Simulation summary

Crystal	Case	Functional	Effective coordination number of Ge	Mean bond length of Ge [Å]	Effective coordination number of Hf	Mean bond length of Hf [Å]	Effective coordination number of Zr	Mean bond length of Zr [Å]
centrosymmetric orthorhombic (Pbcn) Hf0.5Zr0.5O2 with Ge dopants on 3.12% and Ti dopants on 3.12% of the metal sites	unstressed, disorder represented by a single Hf15Zr15GeTiO64 quasirandom cell	r²SCAN+rVV10	5.9	1.920	5.8	2.078	5.8	2.096